Simulation summary

La2MgSnO6 [R-3], holes | r2SCAN with spin–orbit coupling | thermopower S with 1e+18 carriers/cm³ at 900 K: 858 uV/K | thermopower S with 1e+19 carriers/cm³ at 900 K: 660 uV/K | thermopower S with 1e+20 carriers/cm³ at 900 K: 462 uV/K | thermopower S with 1e+21 carriers/cm³ at 900 K: 264 uV/K
Ba2 O7 Ta2 [Cmcm], electron transport | r2SCAN with spin–orbit coupling | thermopower S with 1e+18 carriers/cm³ at 900 K: -724 uV/K | thermopower S with 1e+19 carriers/cm³ at 900 K: -526 uV/K | thermopower S with 1e+20 carriers/cm³ at 900 K: -330 uV/K | thermopower S with 1e+21 carriers/cm³ at 900 K: -151 uV/K
Al3 Cs2 F12 Na1 [R-3m], electron transport | r2SCAN with spin–orbit coupling | thermopower S with 1e+18 carriers/cm³ at 900 K: -546 uV/K | thermopower S with 1e+19 carriers/cm³ at 900 K: -349 uV/K | thermopower S with 1e+20 carriers/cm³ at 900 K: -165 uV/K
MoSBr [F-43m], electrons | r2SCAN with spin–orbit coupling (remark: The undoped crystal's own electrons and holes change the coefficient by 10 μV/K or more up to 10¹⁸ per cm³ at 900 K, and the second set's often at heavier doping and lower temperature too. Those values hang on the gap, and on giving electrons and holes the same relaxation time. r2SCAN usually makes a gap too narrow. HSE06 gives these bands a gap of 1.72 eV) | thermopower S with 1e+18 carriers/cm³ at 900 K: -593 uV/K | thermopower S with 1e+19 carriers/cm³ at 900 K: -486 uV/K | thermopower S with 1e+20 carriers/cm³ at 900 K: -294 uV/K | thermopower S with 1e+21 carriers/cm³ at 900 K: -112 uV/K
Li1 N1 Sr1 [P4_2/mmc], electron transport | r2SCAN with spin–orbit coupling (remark: The undoped crystal's own electrons and holes change the coefficient by 10 μV/K or more up to 10¹⁸ per cm³ at 900 K, and the second set's often at heavier doping and lower temperature too. Those values hang on the gap, and on giving electrons and holes the same relaxation time. r2SCAN usually makes a gap too narrow. HSE06 gives these bands a gap of 1.14 eV) | thermopower S with 1e+18 carriers/cm³ at 900 K: -323 uV/K | thermopower S with 1e+19 carriers/cm³ at 900 K: -276 uV/K | thermopower S with 1e+20 carriers/cm³ at 900 K: -115 uV/K
ABBF [R3], electron transport | r2SCAN with spin–orbit coupling | thermopower S with 1e+18 carriers/cm³ at 900 K: -566 uV/K | thermopower S with 1e+19 carriers/cm³ at 900 K: -368 uV/K | thermopower S with 1e+20 carriers/cm³ at 900 K: -182 uV/K
21R-silicon carbide, positive charge carriers (holes) | HSE06 with spin–orbit coupling | thermopower S with 1e+21 carriers/cm³ at 900 K: 161 uV/K
sodium hydrazinidoborane [P2_1/c], electron transport | HSE06 with spin–orbit coupling | thermopower S with 1e+18 carriers/cm³ at 900 K: -728 uV/K | thermopower S with 1e+19 carriers/cm³ at 900 K: -530 uV/K | thermopower S with 1e+20 carriers/cm³ at 900 K: -333 uV/K | thermopower S with 1e+21 carriers/cm³ at 900 K: -144 uV/K
Bi1 Mg1 O6 Te1 [P-31c], positive charge carriers (holes) | r2SCAN with spin–orbit coupling (remark: The undoped crystal's own electrons and holes change the coefficient by 10 μV/K or more up to 10²¹ per cm³ at 300 K, up to 10²¹ at 600 K and up to 10²¹ at 900 K, and the second set's often at heavier doping and lower temperature too. Those values hang on the overlap, and on giving electrons and holes the same relaxation time. r2SCAN can close a real gap. HSE06 gives these bands no gap) | thermopower S with 1e+18 carriers/cm³ at 900 K: 11 uV/K | thermopower S with 1e+19 carriers/cm³ at 900 K: 11 uV/K | thermopower S with 1e+20 carriers/cm³ at 900 K: 11 uV/K | thermopower S with 1e+21 carriers/cm³ at 900 K: 12 uV/K
Ge1 N4 Si1 Zn2 [I-42m], positive charge carriers (holes) | r2SCAN with spin–orbit coupling | thermopower S with 1e+18 carriers/cm³ at 900 K: 805 uV/K | thermopower S with 1e+19 carriers/cm³ at 900 K: 607 uV/K | thermopower S with 1e+20 carriers/cm³ at 900 K: 409 uV/K | thermopower S with 1e+21 carriers/cm³ at 900 K: 218 uV/K
B1 Cu2 Ga1 S4 [I-4], electron transport | r2SCAN with spin–orbit coupling | thermopower S with 1e+18 carriers/cm³ at 900 K: -700 uV/K | thermopower S with 1e+19 carriers/cm³ at 900 K: -502 uV/K | thermopower S with 1e+20 carriers/cm³ at 900 K: -310 uV/K | thermopower S with 1e+21 carriers/cm³ at 900 K: -147 uV/K
Ag1 Bi2 Cu1 O2 Se2 [P-4m2], electron transport | r2SCAN with spin–orbit coupling (remark: The undoped crystal's own electrons and holes change the coefficient by 10 μV/K or more up to 10¹⁸ per cm³ at 600 K and up to 10¹⁹ at 900 K, and the second set's often at heavier doping and lower temperature too. Those values hang on the gap, and on giving electrons and holes the same relaxation time. r2SCAN usually makes a gap too narrow. HSE06 gives these bands a gap of 0.83 eV) | thermopower S with 1e+18 carriers/cm³ at 900 K: -154 uV/K | thermopower S with 1e+19 carriers/cm³ at 900 K: -202 uV/K | thermopower S with 1e+20 carriers/cm³ at 900 K: -156 uV/K